DFT results

Task: estimate the r2SCAN+SOC result for Heusler MnCo2Si.
Answer: magnetic moment 1.25 μB per atom
Experiment gives MnCo2Si (Fm-3m) a saturation moment per atom of 1.23 μB (L2_1 Heusler).

Task: estimate the rVV10 result for MoTlOCl4 (space group C2, No. 5) (+1.5% biaxial strain in the (100) plane, other dimensions held).
Answer: magnetic moment 0.14 μB per atom

Q: What does PBEsol give for LaFeF6 (space group Fm-3m)?
A: The magnetic moment is 0.62 μB per atom.

Task: estimate the HSE06 result for MnPt8 (space group I4/mmm) (+6.75% shear strain between [100] and [001]).
Answer: magnetic moment 0.79 μB per atom